Computed values

MnNiRhIn (F-43m, No. 216); DFT (r2SCAN); unscreened plasma energy of free electrons: 5.67 eV; lowest plasmon: 13.48 eV; plasmonic quality −ε1/ε2 at 633 nm: 0.17; sunlight absorbed by an opaque piece: 43 %; daylight through a 10 nm film: 33 %; mean interband ε2 from 800 to 2500 nm: 17
SrCaMgSbAs (Cmc21, No. 36); r2SCAN+rVV10; mean Bader basin volume (Sr): 21.9 Å³; mean Bader basin volume (Ca): 15.1 Å³; mean Bader basin volume (Mg): 7.4 Å³; mean Bader basin volume (Sb): 52.4 Å³; mean Bader basin volume (As): 49.3 Å³
K2LiV5O14·5H2O (P-1, No. 2); DFT (r2SCAN); electrons per atom (filled shells, H 1s): 0.3; band centre from the valence band top (filled shells, H 1s): -6.22 eV
NbV3C2 (Imma, No. 74); DFT (r2SCAN); mean Bader charge (Nb): 1.01 e; mean Bader charge (V): 1.02 e; mean Bader charge (C): -2.04 e
Hf4Ni7Ge6 (Im-3m); DFT (r2SCAN); site moments (Hf): 0.09 μB
Y3SnTe2 (Immm, No. 71); r2SCAN+rVV10; absorption of a small sphere in water (400 to 700 nm): 15 μm²/μm³; absorption of a small sphere in water (700 to 1350 nm): 9.3 μm²/μm³
zirconium pyroarsenate (C2/c, No. 15); DFT (r2SCAN); energy above hull: 0.0 meV/atom; cohesive energy: 5.18 eV/atom; density: 4.11 g/cm³
Rb2LiCrBr6 (P-3m1, No. 164); r2SCAN+U+rVV10; mean Bader basin volume (Rb): 29.1 Å³; mean Bader basin volume (Li): 3.6 Å³; mean Bader basin volume (Cr): 10.1 Å³; mean Bader basin volume (Br): 36.3 Å³
Tutton salt Rb2Cu(SO4)2·6H2O; DFT (r2SCAN); site moments (Cu): 0.75 μB
Lu6Ni2Sn (Immm); DFT (r2SCAN); electrons per atom (filled shells, Sn 5s): 1.3; band centre from the Fermi level (filled shells, Sn 5s): -8.02 eV; electrons per atom (filled shells, Sn 5p): 3.1; band centre from the Fermi level (filled shells, Sn 5p): -2.72 eV
Mg3RuIr2Sn3 (P-62m, No. 189); DFT (r2SCAN); field gradient Vzz (Mg): -0.97 ×10²¹ V/m²; field gradient's asymmetry (Mg): 0.03; quadrupole coupling size (Mg): 4.69 MHz; highest NQR line (Mg): 1.41 MHz; field gradient Vzz (Ru): 9.29 ×10²¹ V/m²; field gradient's asymmetry (Ru): 0.00
silicon(IV) oxide (Cc, No. 9); DFT (r2SCAN); gap slope with pressure: 122 meV/GPa; theoretical gap slope with log volume: -2.35 eV; theoretical least direct gap slope with log volume: -2.35 eV; hydrostatic bulk modulus: 19.3 GPa; vs experimental value: SiO2 (amorphous): bulk modulus 36 GPa
ScHf2Si2 (P4/mbm); DFT (r2SCAN); reflectance (450 nm): 44 %; reflectance (550 nm): 51 %; reflectance (633 nm): 49 %; reflectance (650 nm): 48 %
tungsten monohydride (P63/mmc, No. 194); DFT (r2SCAN); field gradient Vzz (W): -6.00 ×10²¹ V/m²; field gradient's asymmetry (W): 0.00; field gradient Vzz (H): -0.02 ×10²¹ V/m²
Lu(CO3)(OH) (P212121); DFT (r2SCAN); volume: 10 Å³/atom
AlSbSe3 (Cmc21, No. 36), Mössbauer signal from 121Sb nuclei; r2SCAN+rVV10; isomer shift against InSb (Sb): -7.24 mm/s; quadrupole coupling (Sb): 1.38 mm/s; field gradient Vzz (Sb): -3.16 ×10²¹ V/m²; field gradient's asymmetry (Sb): 0.79
Sr(OH)Cl (P63mc); DFT (r2SCAN); electrons per atom (filled shells, O 2p): 5.2; band centre from the valence band top (filled shells, O 2p): -1.15 eV; electrons per atom (filled shells, H 1s): 0.3; band centre from the valence band top (filled shells, H 1s): -3.90 eV; electrons per atom (filled shells, Cl 3p): 5.8; band centre from the valence band top (filled shells, Cl 3p): -1.04 eV
C5H11NO5S (P-1, No. 2); r2SCAN+rVV10; mean electron mass: 1.80 m_e
Ti3GaC (C2/m, No. 12); DFT (r2SCAN); absorption of a small sphere in water (400 to 700 nm): 14 μm²/μm³; absorption of a small sphere in water (700 to 1350 nm): 6.5 μm²/μm³
Mn3SiO4F2 (Pnma, No. 62); r2SCAN+U; distance to the next valence band of its spin: 0.05 eV
Ca2AlTiO5 (Cc, No. 9); r2SCAN+U; mean electron mass: 1.10 m_e
ScTi2NiCu2Al3 (Amm2); DFT (r2SCAN); states at the Fermi level per eV per atom of its element (Sc 3d): 0.78; states at the Fermi level per eV per atom of its element (Ti 3d): 1.25; states at the Fermi level per eV per atom of its element (Ni 3d): 0.28; states at the Fermi level per eV per atom of its element (Cu 3d): 0.14; states at the Fermi level per eV per atom of its element (Al 3p): 0.33
Sc4Pt3Al16 (P4/mmm); DFT (r2SCAN); electrons per atom (filled shells, Sc 3d): 2.1; band centre from the Fermi level (filled shells, Sc 3d): -2.29 eV; electrons per atom (filled shells, Pt 5d): 9.0; band centre from the Fermi level (filled shells, Pt 5d): -5.19 eV; electrons per atom (filled shells, Al 3p): 2.2; band centre from the Fermi level (filled shells, Al 3p): -3.99 eV
In3O3N (R-3m, No. 166); DFT (r2SCAN); field gradient Vzz (O): 5.32 ×10²¹ V/m²; field gradient's asymmetry (O): 0.34; quadrupole coupling size (O): 3.29 MHz; highest NQR line (O): 0.966 MHz; field gradient Vzz (N): 2.83 ×10²¹ V/m²; field gradient's asymmetry (N): 0.00